First-principles data

With optB88-vdW//rev-vdW-DF2, we obtain for adsorbed SiI3N(C(CH3)(NCH3))(CH3) on the Si-terminated CoSi2(111) surface (remark: the same calculation in rev-vdW-DF2 missed its lab check; a lower, chelated state may have been missed) an adsorption energy (negative if bound) of -0.86 eV and a formation energy (against CH4(g), NH3(g), SiH4(g), HI(g) and H2(g)) of 0.84 eV.

With scalar-relativistic r²SCAN, we obtain for an isolated neutral Mn–Cs atom pair (lowest electronic state found, relative to the separate atoms) (remark: not checked against measurements) an interaction energy (0.7 Å apart) of 656.6 eV, an interaction energy (0.8 Å apart) of 410.1 eV, an interaction energy (0.9 Å apart) of 258.5 eV, an interaction energy (1 Å apart) of 162.3 eV, an interaction energy (1.1 Å apart) of 105.3 eV and an interaction energy (1.2 Å apart) of 70.34 eV.

Calculations on the reaction HfCp(NMe2)3 → Hf(C5H5)(NMe2)2* + NMe2* (HfCp(NMe2)3 = (cyclopentadienyl)tris(dimethylamido)hafnium) at a full inhibitor layer of HCOOH (bound by HCOOH → CHO2* + ½ H2; 7.6 per nm²), less one molecule per cell, on bare Ru(0001) surface (1.57 nm² cell, gas at 10 Pa) with transition-state theory on optB88-vdW//r²SCAN+rVV10 (remark: not checked against measurements; an unconfirmed saddle; the inhibitors move aside, over an unknown barrier; with estimated vibrations) yield a log10 of the net rate per site in s⁻¹, ignoring competing reactions (150 °C) of -17.6, a log10 of the net rate per site in s⁻¹, ignoring competing reactions (250 °C) of -15.6 and a log10 of the net rate per site in s⁻¹, ignoring competing reactions (350 °C) of -14.2.

Calculations on an interstitial Cu in fluorinated silica glass (SiOF) containing 7% F (charge 0, mean over cells' lowest sites) with DFT-r2SCAN (remark: not checked against measurements; the glass is a bond-switching model) yield a solution energy (against bulk Cu) of 3.60 eV and a solution energy (against a free Cu atom) of -0.29 eV.

With r²SCAN+rVV10//rev-vdW-DF2, we obtain for AlClI adsorbed on Al/Sc-terminated Al3Sc(111) (remark: the same calculation in rev-vdW-DF2 missed its lab check) a formation energy (against Al(s), HCl(g), HI(g) and H2(g)) of -3.44 eV.

With DFT-r2SCAN, we obtain for a •C≡Si_3 centre near the polar-face 4H-SiC/SiO2 interface (0.8 Å into the 4H-SiC from interface 2, the C face, (000-1), of 4H-SiC against SiO2, total charge 0, reaction: C-H + H2O → C-OH + H2) (remark: one path at one site in one model; not checked against measurements) a reverse barrier of 3.67 eV.

Calculations on a reaction intermediate of RhCl(CO)2 + SiH(CH3)3 → RhH(CO)2 + SiCl(CH3)3 (ligand exchange, gas phase) (singlet, whose only reacting bonds are the old Rh-Cl and the new Rh-H) with PBE0-D3(BJ)//ωB97X-D3(BJ) (remark: not checked against measurements) yield an enthalpy at 298 K relative to the separated reactants of -93.4 kJ/mol.

With LAK on r²SCAN geometries, we obtain for an In atom (bonded to 4 O; 2.94 Å from the defect) at interstitial H (charge +1; as a hydroxyl; nearest metals In at 2.5 Å, In at 2.7 Å, Zn at 2.7 Å, In at 2.9 Å and In at 3.1 Å) in amorphous In-Ga-Zn-O (In:Ga:Zn = 10:1:1) (remark: such values missed their lab check, which had only other elements; a learned potential made the glass) a quadrupole coupling C_Q of ¹¹⁵In of -70 MHz.

Calculations on interstitial Zn diffusion in diamond cubic elemental silicon (Fd-3m, no. 227) (path: the lowest for long-range travel, charge 0) with DFT-r2SCAN yield a migration barrier of 0.89 eV.

Calculations on the aqueous equilibrium [NbO(OH)4(H2O)]⁻ + Cl⁻ + H⁺ ⇌ [NbOCl(OH)3(H2O)]⁻ + H2O with PBE0-D3(BJ)/SMD//B3LYP-D4 with no outer waters and a literature proton hydration energy (remark: not checked against measurements, and ωB97M-V/SMD's mean absolute error on binding constants is 8.1 log units) yield a log10 of the equilibrium constant at 25 °C of 13.3.

Calculations on hcp elemental magnesium (P63/mmc, no. 194) (r2SCAN structure) with DFT-r2SCAN yield a product ρλ of resistivity and mean free path (constant mean free path, along a) of 10.9 ×10⁻¹⁶ Ω m², a product ρλ of resistivity and mean free path (constant mean free path, along c) of 9.73 ×10⁻¹⁶ Ω m² and a product ρλ of resistivity and mean free path (constant mean free path, from the conductivity's mean over directions) of 10.5 ×10⁻¹⁶ Ω m².

With r²SCAN+rVV10, we obtain for wurtzite Al0.75Sc0.25N with Gd on 8.33% of the cation sites (stress-free, one quasi-random Al32Sc12Gd4N48 cell) a mean Born effective charge of Al (perpendicular to c) of 2.64 e, a mean Born effective charge of Al (along c) of 2.74 e, a mean Born effective charge of Gd (perpendicular to c) of 3.18 e, a mean Born effective charge of Gd (along c) of 3.34 e, a mean Born effective charge of Sc (perpendicular to c) of 3.03 e and a mean Born effective charge of Sc (along c) of 3.30 e.

With r²SCAN with HSE06 band edges + a hydrogenic model with r²SCAN's band mass, we obtain for substitutional B on the Si site in zinc-blende GeSi (F-43m, no. 216) (remark: this method missed its lab check) a transition level above valence band (0/-1) of 0.03 eV and a transition level below conduction band (0/-1) of 1.06 eV.

With scalar-relativistic ωB97M-V, we obtain for an isolated pair of neutral Cd atoms (lowest electronic state found, head-on collision, by centre-of-mass energy) (remark: not checked against measurements) a distance of closest approach (at 1000 eV) of 0.714 Å and a distance of closest approach (at 3000 eV) of 0.516 Å.

Calculations on the gas-phase dissociative electron attachment e⁻ + Si2Me6 → SiMe2(SiMe3) + CH3⁻ with r²SCAN-D4//ωB97X-D3(BJ) (remark: not checked against measurements) yield a thermochemical threshold energy at 0 K of 3.55 eV.

With r²SCAN ΔSCF on r²SCAN+rVV10 geometries, we obtain for a surface Al atom (bonded to 6 Ni and 2 Al, and to Cl of the adsorbate; 0.2 Å above the adsorbate-free surface's top heavy atom) beside intact adsorbed AlMe2Cl on bare NiAl (110) substrate (coverage 1.08 per nm²) (remark: its lab check passed, but had no case like this; its calibration, in a metal, may not carry over) a core-level Al 2p3/2 binding energy (from the Fermi level, calibrated to one measured line) of 72.88 eV.

With r²SCAN+rVV10, we obtain for a surface F atom (bonded to In; level with the surface's top heavy atom) of fluorinated bixbyite In2O3(111), with 10.1 F per nm² (remark: one of several forms of this termination) a bond length F-In of 1.96 Å.

With ωB97M-V//ωB97X-D3(BJ), we obtain for the bimolecular gas-phase exchange WF6 + SiH2Cl2 → WHF5 + SiHCl2F (remark: not checked against measurements) an activation enthalpy at 298 K (from separated reactants, singlet path) of 103.8 kJ/mol.

Calculations on SiBrCl3 adsorbed on Si-terminated NbSi2(10-12) with r²SCAN+rVV10//rev-vdW-DF2 (remark: the same calculation in rev-vdW-DF2 missed its lab check on binding energies) yield a harmonic free energy of adsorption at 10 Pa (200 °C) of 0.82 eV, a harmonic free energy of adsorption at 10 Pa (300 °C) of 1.07 eV and a harmonic free energy of adsorption at 10 Pa (400 °C) of 1.31 eV.

With DFT-HSE06, we obtain for freestanding 1T-HfS2 monolayer with one Pd adatom a most stable charge with Fermi level in mid gap of 0.00 e, a highest stable charge of 1 e and a lowest stable charge of 0.00 e.

Calculations on the gas-phase reaction BCl2(NHiPr) → BHCl2 + HN=CMe2 with transition-state theory on ωB97M(2)//PBE0-D3(BJ) (remark: not checked against measurements) yield a log10 of the high-pressure rate constant in s⁻¹ (200 °C) of -12.0, a log10 of the high-pressure rate constant in s⁻¹ (300 °C) of -7.6 and a log10 of the high-pressure rate constant in s⁻¹ (400 °C) of -4.5.

With r²SCAN ΔSCF on r²SCAN+rVV10 geometries, we obtain for a surface Ru atom (bonded to 6 Al and 4 Ru, and to 2 Cl of the adsorbate; 0.2 Å above the adsorbate-free surface's top heavy atom) beside reacted WCl6 (split into Cl4W (on Al and Ru) and 2 × Cl (on Al and Ru)) on bare RuAl(110) (coverage 1.00 per nm²) (remark: its lab check passed, but had no case like this; its calibration, in a metal, may not carry over; other products may be lower) a core-level Ru 3d5/2 binding energy (from the Fermi level, calibrated to one measured line) of 278.88 eV.

With r²SCAN+rVV10, we obtain for t-phase (P42/nmc) Hf0.5Zr0.5O2 with Gd and Sc dopants on 3.12% and 3.12% of the cation sites and compensating vacancies on 1.56% of the O sublattice (stress-free, one quasi-random Hf15Zr15GdScO63 cell) an effective coordination number of Gd of 7.8, a mean bond length of Gd of 2.344 Å, an effective coordination number of Hf of 6.6, a mean bond length of Hf of 2.140 Å, an effective coordination number of Zr of 6.8 and a mean bond length of Zr of 2.156 Å.

Calculations on gaseous WCl5(NHtBu) with PBE0-D3(BJ) yield a shortest W-Cl distance (centre to ligand) of 2.278 Å, a longest W-Cl distance (centre to ligand) of 2.309 Å, a W-N distance (centre to ligand) of 1.925 Å, an intrinsic atomic orbital charge on the central W of 1.41 e and a Bader charge on the central W of 2.64 e.